First-principles data

additional molybdenum atom in the amorphous GeS₂ matrix, energetically preferred site of each cell, arithmetic mean over cells / HSE06 on r2SCAN geometries (remark: not checked against measurements; a learned potential made the glass; the guest binds to a flaw of the glass in some cells; this method may prefer other sites) / (3+/+) defect level above the top of the valence band: 0.02 eV
ordered Mg₀.₅Zn₀.₅O [Pmc2₁], Pt interstitial (Ptᵢ), atomically ordered alloy / HSE (remark: a lower state may be missing; spin-orbit coupling matters here, and is left out; less sure for a partly filled d or f shell; the host's gap may be too narrow; this method missed its lab check) / (2+/+) defect level above the top of the valence band: 1.57 eV / (2+/+) defect level below the bottom of the conduction band: 2.30 eV / (+/0) defect level above the top of the valence band: 1.98 eV / (+/0) defect level below the bottom of the conduction band: 1.89 eV
rutile SnO₂ [P4₂/mnm], vanadium substitutional on Sn, lowest-energy structure taken separately for each charge / r²SCAN (remark: one charge would lose its carrier to a band; not checked against measurements) / (0/-) defect level above the top of the valence band: 2.31 eV / pressure coefficient of the energy separation from the VBM up to the (0/-1) level: 27 meV/GPa / pressure coefficient of the (0/-1) transition level relative to the conduction band, as depth below the CBM: 26 meV/GPa
alpha-Al₂O₃ [R3̄c], complex of a F substitutional on O and a C substitutional on O (FO–CO), lowest-energy structure taken separately for each charge / DD-r2SCAN (remark: the spin is unsure; its two charges lie on unlike sites or axes; not checked against measurements) / (+/0) defect level above the top of the valence band: 4.23 eV / pressure coefficient of the energy separation from the VBM up to the (+1/0) level: 4 meV/GPa / pressure coefficient of the (+1/0) transition level relative to the conduction band, as depth below the CBM: 46 meV/GPa
fluorite CaF₂, complex of a vacancy on the F sublattice and a La substitutional on Ca (VF–LaCa), lowest-energy structure taken separately for each charge / HSE (remark: not checked against measurements) / (0/-) defect level above the top of the valence band: 8.87 eV / pressure coefficient of the energy separation from the VBM up to the (0/-1) level: 37 meV/GPa / pressure coefficient of the (0/-1) transition level relative to the conduction band, as depth below the CBM: 39 meV/GPa
rhombohedral LaAlO₃ [R3̄c], Ca substitutional on Al (CaAl) / HSE (remark: r2SCAN misplaces the host's 4f levels; a charge may not be stable; the host's gap may be too narrow; not checked against measurements) / (0/-) defect level above the top of the valence band: 0.58 eV / (0/-) defect level below the bottom of the conduction band: 4.90 eV
CdI2-type HfS₂, Ag substitutional on Hf (AgHf) / DD-RSH-CAM (remark: less sure for a partly filled d or f shell) / (0/-) defect level above the top of the valence band: 0.41 eV / (0/-) defect level below the bottom of the conduction band: 1.65 eV
monoclinic ZrO₂, N interstitial (Nᵢ), overall spin moment 1 μB when the defect charge is 0, 0 μB when it is -1, metastable arrangement when it is 0 / HSE (remark: one charge is never the lowest (negative U)) / (0/-) defect level above the top of the valence band: 2.49 eV / (0/-) defect level below the bottom of the conduction band: 2.80 eV
diamond cubic Si [Fd3̄m], complex of substitutional Se and substitutional S (SeSi–SSi), lowest-energy structure taken separately for each charge / r²SCAN / (+/0) defect level above the top of the valence band: 0.68 eV / pressure coefficient of the energy separation from the VBM up to the (+1/0) level: -11 meV/GPa / pressure coefficient of the (+1/0) transition level relative to the conduction band, as depth below the CBM: -7 meV/GPa
4H-SiC, complex of a F substitutional on C and a C-on-Si antisite defect (FC–CSi), at the hexagonal Si site and the quasi-cubic C site, total magnetic moment 0 μB (charge +3) and 1 μB (charge +2), metastable state of charge +3 / HSE / (3+/2+) defect level above the top of the valence band: 0.88 eV / (3+/2+) defect level below the bottom of the conduction band: 2.26 eV
GeAsSe [Pnna], interstitial P / DD-RSH-CAM (remark: a lower state may be missing; the guest may have taken a host atom's site; a charge may not be stable; this method missed its lab check) / (3+/2+) defect level above the top of the valence band: 0.28 eV / (3+/2+) defect level below the bottom of the conduction band: 2.18 eV / (+/0) defect level above the top of the valence band: 0.98 eV / (+/0) defect level below the bottom of the conduction band: 1.48 eV
F on As's site in free-standing monolayer arsenene (buckled honeycomb) / dielectric-dependent range-separated hybrid r2SCAN (remark: depends on the cell's size; the same atoms are lower as another defect; such values missed their lab check) / (+/0) defect level above the top of the valence band: 0.21 eV / (+/0) defect level below the bottom of the conduction band: 2.88 eV / CTL (+1/0) w.r.t. vacuum: -6.09 eV
ordered In₀.₅Al₀.₅P [P4̄m2], Pd substitutional on In (PdIn) / r2SCAN with HSE06 band edges (remark: less sure for a partly filled d or f shell) / (+/0) defect level above the top of the valence band: 0.43 eV / (+/0) defect level below the bottom of the conduction band: 1.84 eV / (0/-) defect level above the top of the valence band: 0.98 eV / (0/-) defect level below the bottom of the conduction band: 1.29 eV / (-/2-) defect level above the top of the valence band: 1.61 eV / (-/2-) defect level below the bottom of the conduction band: 0.66 eV
Ge4SeS3 [P-1], Li on Ge's site, an ordered alloy, on the 2i site with 3 S neighbours at a mean 2.44 Å / DD-RSH-CAM + a hydrogenic model with r2SCAN's band mass (remark: this method missed its lab check) / (0/-) defect level above the top of the valence band: 0.04 eV / (0/-) defect level below the bottom of the conduction band: 1.53 eV
ordered Mg₀.₇₅Cd₀.₂₅Te [P4̄3m], Mo interstitial (Moᵢ), atomically ordered alloy / DD-RSH-CAM (remark: a lower state may be missing; spin-orbit coupling matters here, and is left out; less sure for a partly filled d or f shell; this method missed its lab check) / (3+/2+) defect level above the top of the valence band: 0.48 eV / (3+/2+) defect level below the bottom of the conduction band: 2.88 eV / (2+/+) defect level above the top of the valence band: 1.15 eV / (2+/+) defect level below the bottom of the conduction band: 2.21 eV / (+/0) defect level above the top of the valence band: 2.72 eV / (+/0) defect level below the bottom of the conduction band: 0.64 eV
ordered In₀.₂₅Al₀.₇₅As [P4̄3m], F substitutional on As (FAs), atomically ordered alloy / G0W0@r2SCAN + r2SCAN relaxation energies (remark: a charge may not be stable; not converged with the cell's size; not checked against measurements) / (0/-) defect level above the top of the valence band: 2.17 eV / (-/2-) defect level above the top of the valence band: 2.07 eV
additional tin atom in the amorphous LaAlO₃ matrix, energetically preferred site of each cell, arithmetic mean over cells / r2SCAN+rVV10 on r2SCAN geometries (remark: not checked against measurements; a learned potential made the glass) / (4+/2+) defect level above the top of the valence band: 1.57 eV / (2+/0) defect level above the top of the valence band: 2.87 eV
α-As2Te3 [C2/m], interstitial Co / HSE (remark: a lower state may be missing; spin-orbit coupling matters here, and is left out; less sure for a partly filled d or f shell; a less sure level; this method missed its lab check) / (2+/-) defect level above the top of the valence band: 0.47 eV / (2+/-) defect level below the bottom of the conduction band: 0.26 eV
alpha-quartz SiO₂, complex of a Li interstitial and a Zr substitutional on Si (Liᵢ–Zr(Si)), overall spin moment 1 μB when the defect charge is 0, 0 μB when it is -1 / r²SCAN (remark: this method missed its lab check) / (0/-) defect level above the top of the valence band: 5.44 eV / (0/-) defect level below the bottom of the conduction band: 1.17 eV
ordered Hf₀.₅Zr₀.₅O₂ [Pc], complex of a vacancy on the O sublattice and a Mg substitutional on Hf (VO–MgHf), atomically ordered alloy, global-minimum geometry for each charge state q / DD-r2SCAN (remark: a doubtful electronic state; not checked against measurements) / (0/-) defect level above the top of the valence band: 4.78 eV / pressure coefficient of the energy separation from the VBM up to the (0/-1) level: 2 meV/GPa / pressure coefficient of the (0/-1) transition level relative to the conduction band, as depth below the CBM: 12 meV/GPa
self-trapped holes (a peroxide at charge +2) in amorphous In-Ga-Zn oxide (In:Ga:Zn = 2:1:2), on atoms within a few Å of an O at the valence-band top, originally bonded to three Zn (1.91, 1.95, 2.22 Å) and one In (2.04 Å) / HISS (remark: a learned potential made the glass; not checked against measurements, and a related check on crystals missed; a single hole may be bound too weakly; one site in one model) / (2+/+) defect level above the top of the valence band: 1.37 eV
ordered AlSb₀.₅As₀.₅ [P4̄m2], Cl substitutional on Sb (ClSb), atomically ordered alloy / r2SCAN+rVV10 with HSE06 band edges (remark: spin-orbit coupling matters here, and is left out) / (2+/0) defect level above the top of the valence band: 0.58 eV / (2+/0) defect level below the bottom of the conduction band: 0.75 eV
wurtzite BeO [P6₃mc], B substitutional on Be (BBe), overall spin moment 0 μB when the defect charge is -3, 1 μB when it is -4, metastable arrangement when it is -4 / HSE (remark: the same atoms are lower as another defect; an unsure charge correction) / (3-/4-) defect level above the top of the valence band: 9.22 eV / (3-/4-) defect level below the bottom of the conduction band: 0.34 eV
monoclinic HfO2 [P21/c], Nb on Hf's site next to Si on Hf's site, net spin 2 μB at charge -1 and 1 μB at charge -2, in a metastable form at charge -1 / r²SCAN (remark: may be a broken-symmetry spin state; this method missed its lab check) / (-/2-) defect level above the top of the valence band: 3.72 eV / (-/2-) defect level below the bottom of the conduction band: 0.87 eV